Computed values

Crystal; System; Method; Remark; Result
β-Si3N4(0001) surface with 6.0 NH2 and 6.0 NH groups per nm²; "C atom (bonded to 3 H and Zn; one of 2 alike) of intact adsorbed ZnMe2, coverage 0.67 × 10¹⁴ cm⁻²"; r²SCAN ΔSCF on r²SCAN+rVV10 geometries; not checked against measurements; "core-level C 1s binding-energy shift (relative to C bonded to 3 H and Zn in gaseous ZnMe2) -2.36 eV; initial-state part of the C 1s shift (relative to C bonded to 3 H and Zn in gaseous ZnMe2) -1.27 eV; final-state (screening) part of the C 1s shift (relative to C bonded to 3 H and Zn in gaseous ZnMe2) -1.09 eV"
RuCl2(CO)2* dissociation into RuCl2(CO)* and CO* on I-precovered Ru(0001) (4.9 I/nm²); periodic surface cell of 1.02 square nanometres; harmonic transition-state theory on rev-vdW-DF2; "this method missed its lab check on clean surfaces' barriers; the barrier may be too low, as DFT didn't follow the whole path"; "log10(k_f/s⁻¹) at 200 °C 5.8; log10(k_f/s⁻¹) at 300 °C 7.0; log10(k_f/s⁻¹) at 400 °C 7.8; common logarithm of the rate constant of the back reaction in s⁻¹ per site, at 300 °C and unit coverages -3.5"